Formula  Symmetry  Case  Functional  Remark  Result
BeZnSi2As4  I-4, #82  temperature: 300, mass of: As, mass: 31.0  Boltzmann equation in r²SCAN, with As's mass set to 31  -  average lattice thermal conductivity at 300 K (BTE, r2SCAN) with the atomic mass of one element changed 31.26 W/(m·K); lattice thermal conductivity along the most conductive direction at 300 K (BTE, r2SCAN, atomic mass of one element changed) 32.29 W/(m·K); κ_lat along the lowest-conductivity axis (T = 300 K, BTE, r²SCAN, mass of one atomic species changed) 29.22 W/(m·K); r2SCAN-BTE phonon thermal conductivity anisotropy factor (highest/lowest direction) at 300 K after changing the atomic mass of one element 1.11; isotopically pure average lattice thermal conductivity at 300 K (r2SCAN, BTE, one element's mass changed) 33.20 W/(m·K); mean phonon Γ/ω at 300 K (r2SCAN BTE, atomic mass of one species altered) 0.40 %
GaTaN2  P6_3/mmc, #194  -  r2SCAN  -  bulk modulus 300 GPa
alpha-GeSe  Pnma  -  rev-vdW-DF2  -  net spin moment 0.00 Bohr magnetons per atom
FeBi2  I4/mcm, #140  -  r2SCAN  -  cell volume per atom 23.9 Å^3/atom
Ca2Pt7InP3 (118)  I-4m2, #119  -  r2SCAN  -  surface energy per unit area 1.20 J/m²
K2La2Ti3O10  I4/mmm  -  Meep, on r²SCAN with the gap of HSE06  -  efficiency of one zone of a flat lens at a wavelength of 633 nm 34.2 %
YVO4 (yttrium orthovanadate)  I4_1/amd, #141  temperature: 300, mass of: Y, mass: 45.0  Boltzmann equation in PET-MAD, on a structure that the potential relaxed and DFT didn't, with Y's mass set to 45  -  wave-like tunneling fraction of κ_L at 300 K from the Boltzmann transport equation with a machine learning potential and one element's atomic mass altered 4.91 %; four-phonon scattering fraction for heat-carrying phonons at 300 K (BTE, MLIP, one element's mass changed) 10.6 %; mean free path above which phonons carry half of the heat at 300 K (Boltzmann transport equation, machine-learned potential, altered mass for one element) 22.9 nm; lattice thermal conductivity along the a axis at 300 K from the Boltzmann transport equation using a machine learning interatomic potential, with the mass of one element altered 8.79 W/(m·K); MLIP-based phonon thermal conductivity in the b direction at 300 K from Boltzmann transport theory with one element's mass artificially altered 8.79 W/(m·K); lattice thermal conductivity along the c axis at 300 K (BTE, machine-learning potential) with the atomic mass of one element changed 15.17 W/(m·K)
PrAlSi  I41md  (101) surface  r²SCAN+rVV10  -  surface energy per unit area 1.45 J/m²
WSi  Cmcm, #63  -  r2SCAN  -  charge-current spin polarization P_j (majority spin positive) 0.00 %; minimum plasma energy ħω_p over all directions 3.45 eV; ħω_p (largest principal component) 4.43 eV; resistivity scaling figure of merit ρ_0 × λ 16.8 10⁻¹⁶ Ω m²; product of bulk resistivity and mean free path along the most favourable axis 14.1 10⁻¹⁶ Ω m²; ρ_0λ along the worst transport axis 20.6 10⁻¹⁶ Ω m²
Ti8Nb  P6/mmm, #191  -  r²SCAN+rVV10  -  enthalpy of formation 0.03 eV/atom
CaNdAl3O7  Cmm2  -  r²SCAN, Reuss's bound at 300 K  -  B_R (300 K, r2SCAN) 115.9 GPa
Pb3CdSe4  R-3m, #166  temperature: 600, bands: hse06, doping: 19  Boltzmann transport with scattering in proportion to the density of states (r²SCAN's bands fitted to HSE06's, with spin-orbit coupling)  -  Seebeck coefficient at 600 K and an electron concentration of 10¹⁹ cm⁻³ (scattering rate proportional to the DOS) -159 uV/K; thermoelectric power for 10¹⁹ holes/cm³ at 600 K in the DOS scattering model 121 uV/K
chalcopyrite-type zinc silicon phosphide  -  -  r2SCAN  -  frequency increase Δω of the highest Raman mode on a linear contraction of 1% 19.6 cm^-1
ZnBeO2  I-42d, #122  -  r²SCANh  -  optical permittivity ε_opt 3.43; frequency of the softest optical mode at the Brillouin-zone center 178 cm^-1; highest zone-centre vibrational frequency including the LO shift 917 cm^-1
Pr2O2S (praseodymium oxysulfide)  P-3m1, #164  -  HSE06  4f levels left out  calculated min. direct gap 4.52 eV; calculated electronic band gap E_g with SOC included 3.86 eV
InSnTe2  R-3m, #166  -  PBEsol  -  Allen–Dynes logarithmic average frequency 8.3 meV; λ_L (clean limit) 54 nm; ξ_clean 169 nm; superconducting gap variation over the Fermi surface 14 %; twice the first moment of the Eliashberg function α²F(ω) 73 meV²